DFT results

Ti2Fe7 (Fmmm, orthorhombic) | EAM (force field) | volume per atom: 12.9 Å3/atom
Mg3Hg4Se7 (R3m, rhombohedral) | DFT (PBEsol) | volume per atom: 27.7 Å3/atom